Simulation summary

* gaseous Cl2, 10 Pa in 100 Pa of N2: unimolecular rate theory on CCSD(T)//PBE0-D3(BJ) (remark: the same calculation in ωB97M-V missed its lab check on main-group rates) lg(k_upper / s⁻¹) at 100 °C, one-step unimolecular decomposition, sum over channels -24.6, lg(k_upper / s⁻¹) at 200 °C, one-step unimolecular decomposition, sum over channels -18.0, lg(k_upper / s⁻¹) at 300 °C, one-step unimolecular decomposition, sum over channels -13.7, lg(k_upper / s⁻¹) at 400 °C, one-step unimolecular decomposition, sum over channels -10.7
* gaseous AlBrI2, 10 Pa in 100 Pa of N2: unimolecular rate theory on CCSD(T)//PBE0-D3(BJ) (remark: the same calculation in ωB97M-V missed its lab check on main-group rates) lg(k_upper / s⁻¹) at 100 °C, one-step unimolecular decomposition, sum over channels -31.6, lg(k_upper / s⁻¹) at 200 °C, one-step unimolecular decomposition, sum over channels -22.3, lg(k_upper / s⁻¹) at 300 °C, one-step unimolecular decomposition, sum over channels -16.3, lg(k_upper / s⁻¹) at 400 °C, one-step unimolecular decomposition, sum over channels -12.2
* gaseous SiClI3, 10 Pa in 100 Pa of N2: unimolecular rate theory on PBE0-D3(BJ) (remark: the same calculation in ωB97M-V missed its lab check on main-group rates) lg(k_upper / s⁻¹) at 100 °C, one-step unimolecular decomposition, sum over channels -21.5, lg(k_upper / s⁻¹) at 200 °C, one-step unimolecular decomposition, sum over channels -14.0, lg(k_upper / s⁻¹) at 300 °C, one-step unimolecular decomposition, sum over channels -9.3, lg(k_upper / s⁻¹) at 400 °C, one-step unimolecular decomposition, sum over channels -6.0, T(k_tot,upper = 0.01 s⁻¹) for one-step unimolecular decomposition 595 °C
* gaseous NbH3Cp2, 10 Pa in 100 Pa of N2: unimolecular rate theory on PBE0-D3(BJ) (remark: the same calculation in ωB97M-V missed its lab check on main-group rates; the fastest channel needs a change of spin, so may be far slower) lg(k_upper / s⁻¹) at 100 °C, one-step unimolecular decomposition, sum over channels 4.4, lg(k_upper / s⁻¹) at 200 °C, one-step unimolecular decomposition, sum over channels 5.9, lg(k_upper / s⁻¹) at 300 °C, one-step unimolecular decomposition, sum over channels 6.5, lg(k_upper / s⁻¹) at 400 °C, one-step unimolecular decomposition, sum over channels 6.7
* gaseous RuI3, 10 Pa in 100 Pa of N2: unimolecular rate theory on ωB97M(2)//PBE0-D3(BJ) (remark: the same calculation in ωB97M-V missed its lab check on main-group rates; spin-orbit coupling is treated only roughly) lg(k_upper / s⁻¹) at 100 °C, one-step unimolecular decomposition, sum over channels -10.8, lg(k_upper / s⁻¹) at 200 °C, one-step unimolecular decomposition, sum over channels -6.2, lg(k_upper / s⁻¹) at 300 °C, one-step unimolecular decomposition, sum over channels -3.3, lg(k_upper / s⁻¹) at 400 °C, one-step unimolecular decomposition, sum over channels -1.3, T(k_tot,upper = 0.01 s⁻¹) for one-step unimolecular decomposition 360 °C
* gaseous MoI3, 10 Pa in 100 Pa of N2: unimolecular rate theory on CCSD(T)//PBE0-D3(BJ) (remark: the same calculation in ωB97M-V missed its lab check on main-group rates) lg(k_upper / s⁻¹) at 100 °C, one-step unimolecular decomposition, sum over channels -21.5, lg(k_upper / s⁻¹) at 200 °C, one-step unimolecular decomposition, sum over channels -14.4, lg(k_upper / s⁻¹) at 300 °C, one-step unimolecular decomposition, sum over channels -9.9, lg(k_upper / s⁻¹) at 400 °C, one-step unimolecular decomposition, sum over channels -6.9, T(k_tot,upper = 0.01 s⁻¹) for one-step unimolecular decomposition 665 °C
* gaseous NbCp(CO)4, 10 Pa in 100 Pa of N2: unimolecular rate theory on r2SCAN-D4//PBE0-D3(BJ) (remark: the same calculation in ωB97M-V missed its lab check on main-group rates; the fastest channel needs a change of spin, so may be far slower; a ground state's spin is unsure) lg(k_upper / s⁻¹) at 100 °C, one-step unimolecular decomposition, sum over channels -9.2, lg(k_upper / s⁻¹) at 200 °C, one-step unimolecular decomposition, sum over channels -2.9, lg(k_upper / s⁻¹) at 300 °C, one-step unimolecular decomposition, sum over channels 1.2, lg(k_upper / s⁻¹) at 400 °C, one-step unimolecular decomposition, sum over channels 4.0, T(k_tot,upper = 0.01 s⁻¹) for one-step unimolecular decomposition 220 °C
* gaseous RuOF, 10 Pa in 100 Pa of N2: unimolecular rate theory on ωB97M(2)//PBE0-D3(BJ) (remark: the same calculation in ωB97M-V missed its lab check on main-group rates; the fastest channel needs a change of spin, so may be far slower; a ground state's spin is unsure; spin-orbit coupling is treated only roughly) lg(k_upper / s⁻¹) at 100 °C, one-step unimolecular decomposition, sum over channels -58.2, lg(k_upper / s⁻¹) at 200 °C, one-step unimolecular decomposition, sum over channels -43.9, lg(k_upper / s⁻¹) at 300 °C, one-step unimolecular decomposition, sum over channels -34.6, lg(k_upper / s⁻¹) at 400 °C, one-step unimolecular decomposition, sum over channels -28.1